Computed values

HISS run on SrPtSn2Si [No. 107] finished: min. optical phonon freq. at Γ (imag. as negative) = 89.14 cm^-1
HSE06 run on RaAlInTe4 [No. 23], +2.4% strain applied along the [100] axis finished: min. optical phonon freq. at Γ (imag. as negative) = 26.00 cm^-1
r²SCAN run on Mg2Hg3Zn3S8 [No. 156] finished: min. optical phonon freq. at Γ (imag. as negative) = 16.83 cm^-1, κL perpendicular to c at 300 K = 2.530 W/m·K
MACE-MPA-0 (machine-learned potential) run on Fe3CoPd2 [No. 123] finished: min. optical phonon freq. at Γ (imag. as negative) = 83.40 cm^-1
PET-OMat-S (machine-learned potential) run on Sn2Si5C [No. 35] finished: min. optical phonon freq. at Γ (imag. as negative) = 72.95 cm^-1
PBEsol run on Y2O2Te [I4/mmm] finished: min. optical phonon freq. at Γ (imag. as negative) = 72.34 cm^-1, direction-averaged lattice contribution to the thermal conductivity at 300 K = 4.309 W/m·K, κL perpendicular to c at 300 K = 5.856 W/m·K, average lattice thermal conductivity of the isotopically pure crystal at 300 K = 4.333 W/m·K
HSE06+D3 run on TeS2 [C2], +6.75% shear strain between [001] and [010] finished: min. optical phonon freq. at Γ (imag. as negative) = 106.6 cm^-1
PET-MAD-S 1.6 (machine-learned potential) run on Li2HgSiSSe3 [No. 8] finished: min. optical phonon freq. at Γ (imag. as negative) = 44.35 cm^-1
PET-MAD-S 1.6 (machine-learned potential) run on TaPt2 [No. 63] finished: min. optical phonon freq. at Γ (imag. as negative) = 59.47 cm^-1
PET-OMat-S (machine-learned potential) run on YNiSb [No. 194] finished: min. optical phonon freq. at Γ (imag. as negative) = -62.96 cm^-1
PBEsol run on YScGa [P4/nmm] finished: min. optical phonon freq. at Γ (imag. as negative) = 42.19 cm^-1
PBEsol run on Ca4Cu3AuGa2 [No. 8] finished: min. optical phonon freq. at Γ (imag. as negative) = 62.13 cm^-1